Calculated properties

HSE06 run on trigonal Ag₂HPO₄ (P3₁12), Pt substitutional on Ag (PtAg) (5-fold site), 1 out of 6 finished: calculated widest gap near the Fermi level = 1.253 eV, calculated gap between filled and empty levels = 1.137 eV, net spin moment of the cell = 1 μB, largest spin moment on one atom = 0.353 μB
HISS run on tetragonal Ba₃ZnN₂O (P4/mmm), Ge substitutional on N (GeN), 1 out of 8 finished: calculated widest gap near the Fermi level = 0.997 eV, calculated gap between filled and empty levels = 0.000 eV, net spin moment of the cell = 1 μB, largest spin moment on one atom = 0.207 μB
HSE06 run on tetragonal silver copper vanadium selenide AgCu₂VSe₄ (P4̄2m), neutral Ag vacancy (Vac_{Ag}), 32 atoms/cell finished: calculated widest gap near the Fermi level = 1.644 eV, calculated gap between filled and empty levels = 0.000 eV
HSE06+D3(BJ) run on trigonal InSbCl₆ (P312) finished: calculated widest gap near the Fermi level = 3.701 eV, calculated gap between filled and empty levels = 3.701 eV
HSE06 run on monoclinic ordered MgIn₀.₅Al₁.₅O₄ (C2/m), Sc substitutional on Al (ScAl) (4-fold site), 1 out of 6 finished: calculated widest gap near the Fermi level = 5.199 eV, calculated gap between filled and empty levels = 5.199 eV
SOGGA11-X run on triclinic BaSbH (P1), Si substitutional on Sb (SiSb) (7-fold site), 1 out of 12 (remark: doubtful) finished: calculated widest gap near the Fermi level = 1.733 eV, calculated gap between filled and empty levels = 1.733 eV, net spin moment of the cell = 1 μB
revPBE0 run on cubic thorium sulfide ThS₂ (Fm3̄m), neutral S vacancy (VS), 48 atoms/cell finished: calculated widest gap near the Fermi level = 2.706 eV, calculated gap between filled and empty levels = 1.264 eV
HSE06 run on wurtzite-stannite Cu2CdGeS4 (Pmn21), Bi substituting for Ge, 1 in 4 finished: calculated widest gap near the Fermi level = 1.380 eV, calculated gap between filled and empty levels = 0.000 eV [expt.: undoped Cu2CdGeS4 (orthorhombic, Pmn21): band gap = 2.05 eV]
HSE06 run on orthorhombic ordered Sn₀.₁₂₅Ge₀.₇₅Si₀.₁₂₅ (Amm2), neutral antisite Ge on the Si sublattice (GeSi), 32 atoms/cell finished: calculated widest gap near the Fermi level = 0.214 eV, calculated gap between filled and empty levels = 0.214 eV
TPSS run on monoclinic ordered ZnGeP₀.₅As₁.₅ (C2) finished: calculated widest gap near the Fermi level = 0.624 eV, calculated gap between filled and empty levels = 0.624 eV
r2SCAN+D3(BJ) run on orthorhombic ordered Cd₀.₂₅Zn₀.₇₅Se₀.₅Te₀.₅ (Amm2), As substitutional on Te (AsTe) (next to 2 Cd and 2 Zn), 1 out of 8 finished: calculated widest gap near the Fermi level = 0.949 eV, calculated gap between filled and empty levels = 0.000 eV
r2SCANh run on tetragonal CuIn₅S₄Se₄ (P4̄2m), neutral antisite S on the Se sublattice (SSe), 28 atoms/cell finished: calculated widest gap near the Fermi level = 1.246 eV, calculated gap between filled and empty levels = 1.246 eV [expt.: CuIn5S4Se4 (phase not stated): band gap = 1.3 eV (film, spray pyrolysis)]
CAM-B3LYP run on trigonal indium gallium aluminum phosphide In₂GaAl₃P₆ (P3m1), neutral In vacancy (VIn) (site 2 of 2), 36 atoms/cell (remark: doubtful: the moment doesn't fit the electron count, so bands are partly filled on this k-mesh) finished: calculated widest gap near the Fermi level = 0.726 eV, calculated gap between filled and empty levels = 0.000 eV, net spin moment of the cell = 2 μB, largest spin moment on one atom = 0.383 μB
HSE06+SOC run on orthorhombic ordered Mg₀.₅Cd₀.₅Te (Pmc2₁), Zn substitutional on Mg (ZnMg), 1 out of 8 finished: calculated widest gap near the Fermi level = 2.051 eV, calculated gap between filled and empty levels = 2.051 eV
M11 run on monoclinic indium telluride In₂Te₃ (Cm), S substitutional on Te (STe) (3-fold site), 1 out of 21 finished: calculated widest gap near the Fermi level = 5.246 eV, calculated gap between filled and empty levels = 5.246 eV [expt.: undoped In2Te3 (sphalerite, F-43m): band gap = 1.04 eV]
PBEsol run on monoclinic ordered Hg₀.₂₅Zn₀.₇₅Te (Pm), Cl substitutional on Te (ClTe) (site 1 of 4), 1 out of 16 finished: calculated widest gap near the Fermi level = 0.454 eV, calculated gap between filled and empty levels = 0.000 eV
PBEsol run on monoclinic Ba-Mg-Bi compound Ba₂MgBi₂ (C2/c) finished: calculated widest gap near the Fermi level = 0.501 eV, calculated gap between filled and empty levels = 0.501 eV
HSE06 run on ZrTiFe2Ir2Al2 (P-4m2), Zn substituting for Fe, 1 in 8 finished: calculated widest gap near the Fermi level = 1.507 eV, calculated gap between filled and empty levels = 1.507 eV
DD-r2SCANH run on Li2MnSnSe4 (I-4) finished: calculated widest gap near the Fermi level = 2.854 eV, calculated gap between filled and empty levels = 2.854 eV, largest spin moment on one atom = 4.517 μB [expt.: Li2MnSnSe4 (orthorhombic): band gap = 2.03 eV]
HISS run on Pd2P2O7 (C2/c), Cu substituting for Pd (site 2 of 2), 1 in 8 finished: calculated widest gap near the Fermi level = 4.139 eV, calculated gap between filled and empty levels = 4.139 eV, net spin moment of the cell = 1 μB, largest spin moment on one atom = 0.830 μB
B3PW91 run on Na5PuO6 (C2/m) finished: calculated widest gap near the Fermi level = 3.744 eV, calculated gap between filled and empty levels = 3.744 eV, largest spin moment on one atom = 1.467 μB
HSE03 run on trigonal potassium silver hafnium fluoride KAgHfF₆ (P312), neutral He interstitial (Heᵢ), 27 atoms/cell finished: calculated widest gap near the Fermi level = 5.100 eV, calculated gap between filled and empty levels = 5.100 eV
HSE06 run on monoclinic ordered ZnS₀.₇₅Te₀.₂₅ (Cm), Cl substitutional on S (ClS) (site 5 of 6), 1 out of 12 finished: calculated widest gap near the Fermi level = 1.685 eV, calculated gap between filled and empty levels = 0.000 eV
WC run on orthorhombic strontium hafnium oxide SrHfO₃ (Cmcm), Mg substitutional on Sr (MgSr) (4-fold site), with 25% magnesium finished: calculated widest gap near the Fermi level = 3.904 eV, calculated gap between filled and empty levels = 3.904 eV [expt.: undoped SrHfO3 (cubic perovskite, Pm-3m): band gap = 6.1 eV]
r²SCAN run on tetragonal BeZnSi₂P₄ (I4̄), Cu substitutional on Zn (CuZn), 1 out of 4 finished: calculated widest gap near the Fermi level = 1.326 eV, calculated gap between filled and empty levels = 0.000 eV
PBEsol run on rhombohedral sodium indium selenide NaInSe₂ (R3̄m) finished: calculated widest gap near the Fermi level = 1.008 eV, calculated gap between filled and empty levels = 1.008 eV
AK13 run on orthorhombic barium calcium manganese telluride BaCaMnTe₃ (Cmcm), neutral antisite Ca on the Ba sublattice (CaBa), 36 atoms/cell (remark: not the ground state) finished: calculated widest gap near the Fermi level = 1.967 eV, calculated gap between filled and empty levels = 1.967 eV
HSE06 run on monoclinic Cu₂ZnSiS₂Te₂ (C2) finished: calculated widest gap near the Fermi level = 1.817 eV, calculated gap between filled and empty levels = 1.817 eV
HSE06 run on Cd2Zn4S5Se (Cm) finished: calculated widest gap near the Fermi level = 2.287 eV, calculated gap between filled and empty levels = 2.287 eV
DD-RSH-CAM run on wolframite-type ScTaO₄ (P2/c) finished: calculated widest gap near the Fermi level = 7.125 eV, calculated gap between filled and empty levels = 7.125 eV
r²SCAN run on SrB2S4 (R-3), As substituting for S (2-fold site), 1 in 24 finished: calculated widest gap near the Fermi level = 1.683 eV, calculated gap between filled and empty levels = 0.821 eV
HSE12s run on SnZnSSe, Cd substitutional on Zn (CdZn) in a sheet, 1 out of 9 finished: calculated widest gap near the Fermi level = 2.484 eV, calculated gap between filled and empty levels = 2.484 eV